First-principles data

At the Boltzmann equation in the hybrid HSE06 level, Y3CoO6 [Cmc21] (temperature: 300) shows a mean width of the phonons, as a share of their frequency, at 300 K by the Boltzmann equation in HSE06 of 2.63 % and a share of the lattice thermal conductivity that is tunnelling between modes at 300 K by the Boltzmann equation in HSE06 of 13.16 %.
According to DFT-r2SCAN, La₄Ge₂Bi [I-42d] has a density of 6.89 g/cm³, an energy above competing phases of 21 meV/atom, a cohesive energy of 4.69 eV/atom and a states at Fermi level of 0.66 per eV per atom.
According to r²SCAN+rVV10, Cu₃Ta₇O₁₉ [P6₃/m] has a density of 8.68 g/cm³, an energy above competing phases of 19 meV/atom and a cohesive energy of 7.02 eV/atom.
At the r²SCAN+rVV10 with the gap of HSE06, with independent particles level, CsDyCdTe3 [Cmcm] shows a film's extinction coefficient k at 193 nm of 2.07 and a film's refractive index n at 193 nm of 1.86.
At the AMSET (on r²SCAN's bands) level, Na₂MgSiO₄ [Pc] shows a mobility of electrons in the photodiode of 39.8 cm²/(V s) and a mobility of holes in the photodiode of 0.7 cm²/(V s).
According to DFT-r2SCAN, the (1 1 1) surface of Sr₂Al₂Si₃ [C2/m] has a surface energy of 0.69 J/m2.
According to DFT-r2SCAN, OsAs₁₂O₂₀ [I23] has a density of 5.55 g/cm³, an energy above competing phases of 256 meV/atom and a cohesive energy of 4.00 eV/atom.
In experiments on VPt3 (Pm-3m), the saturation moment per atom is 0.0253 μB (Cu3Au type, atomically ordered). In experiments on VPt3 (phase not stated), the ordered moment is 1 μB (for V, 1.7 K, atomically ordered). According to DFT-r2SCAN, L12 VPt₃ has a largest atomic moment of 1.69 μB, a magnetisation of 0.27 T, a size of the spin polarisation at Fermi level of 61 % and a lead of parallel spins over the best other order of 43 meV per magnetic atom.
At the HSEsol level, Zn3Cr3O8 [C2/m] shows a volume of 10.1 Å³/atom.
At the DFT-r2SCAN level, Sc₂RuZn₃ [P6₃/mmc] (spin-orbit: if heavy) shows a logarithmic mean energy of the phonons that couple in r2SCAN, with any correction for spin-orbit coupling of 12.7 meV, a London penetration depth without defects in r2SCAN, with any correction for spin-orbit coupling of 65 nm, a coherence length without defects in r2SCAN, with any correction for spin-orbit coupling of 93 nm, a spread of the superconducting gap over the Fermi surface in r2SCAN, with any correction for spin-orbit coupling of 28 % and a product of λ and the phonons' mean square energy in r2SCAN, with any correction for spin-orbit coupling of 163 meV².
According to r²SCAN+rVV10, Zr₅Sn₃ [P6₃/mcm] has a net magnetic moment of 0.00 μB/atom.
According to DFT-r2SCAN, the (1 0 1) surface of SmPd₂Ge [Pnma] has a work function of 3.10 eV.
According to DFT-r2SCAN, the (20-21) surface of Ti3AlC2 [P63/mmc] has a surface energy of 2.26 J/m2.
According to DFT-r2SCAN, Al₂GeTe [I-42d] has a formation energy of -0.27 eV/atom.
At the DFT-PBEsol level, the (0 1 3) surface of Y₂Ni₂Sn [Immm] (without spin polarization) shows a work function of 3.61 eV.
According to DFT-r2SCAN, Zr₃CoSi₃ [C2/m] has a density of 6.00 g/cm³, an energy above competing phases of -2 meV/atom, a cohesive energy of 6.04 eV/atom and a states at Fermi level of 0.37 per eV per atom.